Relaxed structures from a DFT study of SiBr2CH3 adsorbed on Sc/Si-terminated ScSi(010) (axes c < a < b)

They can include metastable forms and reference structures, such as a clean host or a free molecule. Learned potentials proposed many of the starting structures, and made any amorphous part.

A slab (Br2CH3Sc32Si33), relaxed in rev-vdW-DF2 with the first 32 atoms held:
71
Lattice="10.8048 0 0 -0.896 10.7675 0 0 0 25" pbc="T T F"
Sc 0.619 0.673 6
Sc 6.022 0.673 6
Sc 3.096 3.365 6
Sc 8.499 3.365 6
Sc 0.171 6.057 6
Sc 5.574 6.057 6
Sc 2.648 8.749 6
Sc 8.051 8.749 6
Si 3.321 0.673 6.562
Si 8.723 0.673 6.562
Si 0.395 3.365 6.562
Si 5.798 3.365 6.562
Si 2.873 6.057 6.562
Si 8.275 6.057 6.562
Si -0.053 8.749 6.562
Si 5.35 8.749 6.562
Si 4.559 2.019 8.182
Si 9.961 2.019 8.182
Si 1.634 4.711 8.182
Si 7.036 4.711 8.182
Si 4.111 7.403 8.182
Si 9.514 7.403 8.182
Si 1.186 10.095 8.182
Si 6.588 10.095 8.182
Sc 1.858 2.019 8.744
Sc 7.26 2.019 8.744
Sc 4.335 4.711 8.744
Sc 9.738 4.711 8.744
Sc 1.41 7.403 8.744
Sc 6.812 7.403 8.744
Sc 3.887 10.095 8.744
Sc 9.289 10.095 8.744
Sc 4.552 2.022 10.944
Sc 9.967 2.017 10.937
Sc 7.027 4.714 10.926
Sc 4.112 7.404 10.937
Sc 9.513 7.409 10.946
Sc 1.19 10.091 10.934
Sc 6.594 10.092 10.942
Sc 1.637 4.704 10.953
Si 1.86 2.023 11.51
Si 7.247 2.009 11.463
Si 4.332 4.708 11.518
Si 9.745 4.722 11.484
Si 1.409 7.394 11.5
Si 6.813 7.406 11.515
Si 3.895 10.098 11.493
Si 9.289 10.098 11.502
Si 8.459 3.373 12.998
Si 0.648 0.649 13.111
Si 6.044 0.677 13.15
Si 3.085 3.359 13.185
Si 0.185 6.043 13.161
Si 5.572 6.064 13.16
Si 2.656 8.743 13.154
Si 8.055 8.778 13.169
Sc 3.334 0.66 13.583
Sc 8.294 6.035 13.622
Sc 2.87 6.056 13.593
Sc -0.044 8.742 13.588
Sc 5.352 8.76 13.59
Sc 8.772 0.755 13.672
Sc 0.311 3.329 13.689
Sc 5.827 3.373 13.652
H 6.452 2.311 15.579
Si 8.086 4.369 15.738
Br 9.746 2.264 15.973
H 5.628 3.851 16.144
C 6.56 3.248 16.173
H 6.655 2.898 17.211
Br 8.488 5.234 17.88

A slab (Br2CH3Sc32Si33), relaxed in rev-vdW-DF2 with the first 32 atoms held:
71
Lattice="10.8048 0 0 -0.896 10.7675 0 0 0 25" pbc="T T F"
Sc 0.619 0.673 6
Sc 6.022 0.673 6
Sc 3.096 3.365 6
Sc 8.499 3.365 6
Sc 0.171 6.057 6
Sc 5.574 6.057 6
Sc 2.648 8.749 6
Sc 8.051 8.749 6
Si 3.321 0.673 6.562
Si 8.723 0.673 6.562
Si 0.395 3.365 6.562
Si 5.798 3.365 6.562
Si 2.873 6.057 6.562
Si 8.275 6.057 6.562
Si -0.053 8.749 6.562
Si 5.35 8.749 6.562
Si 4.559 2.019 8.182
Si 9.961 2.019 8.182
Si 1.634 4.711 8.182
Si 7.036 4.711 8.182
Si 4.111 7.403 8.182
Si 9.514 7.403 8.182
Si 1.186 10.095 8.182
Si 6.588 10.095 8.182
Sc 1.858 2.019 8.744
Sc 7.26 2.019 8.744
Sc 4.335 4.711 8.744
Sc 9.738 4.711 8.744
Sc 1.41 7.403 8.744
Sc 6.812 7.403 8.744
Sc 3.887 10.095 8.744
Sc 9.289 10.095 8.744
Sc 4.56 2.013 10.928
Sc 9.961 2.023 10.943
Sc 1.634 4.707 10.941
Sc 7.051 4.713 10.938
Sc 4.111 7.412 10.935
Sc 9.515 7.405 10.947
Sc 6.572 10.102 10.919
Sc 1.175 10.088 10.957
Si 1.854 2.01 11.519
Si 7.264 2.031 11.497
Si 4.351 4.704 11.491
Si 9.736 4.706 11.496
Si 1.404 7.406 11.516
Si 6.812 7.405 11.48
Si 3.87 10.092 11.504
Si 9.289 10.102 11.497
Si 3.116 3.35 13.134
Si 0.187 6.01 13.084
Si 5.615 6.062 13.134
Si 8 8.793 13.06
Si 0.609 0.646 13.18
Si 6.011 0.68 13.152
Si 8.505 3.389 13.157
Si 2.63 8.764 13.185
Sc 3.317 0.672 13.597
Sc 8.703 0.683 13.584
Sc 5.808 3.37 13.586
Sc 2.908 6.066 13.586
Sc 5.338 8.75 13.583
Sc 0.41 3.37 13.706
Sc 8.331 6.138 13.709
Sc -0.132 8.647 13.749
Si 1.652 6.188 15.857
Br 9.326 7.458 15.911
Br 0.513 4.051 16.362
H 1.72 8.032 17.51
C 1.496 6.955 17.584
H 0.506 6.829 18.038
H 2.255 6.493 18.237

A slab (Br2CH3Sc32Si33), relaxed in rev-vdW-DF2 with the first 32 atoms held:
71
Lattice="10.8048 0 0 -0.896 10.7675 0 0 0 25" pbc="T T F"
Sc 0.619 0.673 6
Sc 6.022 0.673 6
Sc 3.096 3.365 6
Sc 8.499 3.365 6
Sc 0.171 6.057 6
Sc 5.574 6.057 6
Sc 2.648 8.749 6
Sc 8.051 8.749 6
Si 3.321 0.673 6.562
Si 8.723 0.673 6.562
Si 0.395 3.365 6.562
Si 5.798 3.365 6.562
Si 2.873 6.057 6.562
Si 8.275 6.057 6.562
Si -0.053 8.749 6.562
Si 5.35 8.749 6.562
Si 4.559 2.019 8.182
Si 9.961 2.019 8.182
Si 1.634 4.711 8.182
Si 7.036 4.711 8.182
Si 4.111 7.403 8.182
Si 9.514 7.403 8.182
Si 1.186 10.095 8.182
Si 6.588 10.095 8.182
Sc 1.858 2.019 8.744
Sc 7.26 2.019 8.744
Sc 4.335 4.711 8.744
Sc 9.738 4.711 8.744
Sc 1.41 7.403 8.744
Sc 6.812 7.403 8.744
Sc 3.887 10.095 8.744
Sc 9.289 10.095 8.744
Sc 4.559 2.023 10.943
Sc 9.962 2.014 10.928
Sc 1.649 4.714 10.938
Sc 7.036 4.707 10.941
Sc 4.112 7.405 10.947
Sc 9.513 7.412 10.935
Sc 1.17 10.102 10.919
Sc 6.577 10.088 10.957
Si 1.862 2.031 11.497
Si 7.256 2.011 11.519
Si 4.334 4.706 11.496
Si 9.753 4.705 11.491
Si 1.41 7.405 11.48
Si 6.806 7.407 11.517
Si 3.887 10.102 11.497
Si 9.272 10.093 11.504
Si 8.518 3.351 13.134
Si 5.589 6.011 13.084
Si 0.212 6.062 13.134
Si 2.598 8.793 13.06
Si 6.011 0.646 13.18
Si 0.609 0.68 13.152
Si 3.102 3.389 13.157
Si 8.032 8.764 13.185
Sc 3.3 0.683 13.584
Sc 8.72 0.673 13.597
Sc 0.406 3.37 13.587
Sc 8.31 6.067 13.587
Sc -0.065 8.751 13.583
Sc 5.812 3.37 13.706
Sc 2.929 6.138 13.71
Sc 5.27 8.647 13.75
Si 7.058 6.193 15.861
Br 3.924 7.458 15.911
Br 5.917 4.056 16.362
H 7.141 8.032 17.517
C 6.906 6.958 17.589
H 5.914 6.841 18.041
H 7.658 6.488 18.245
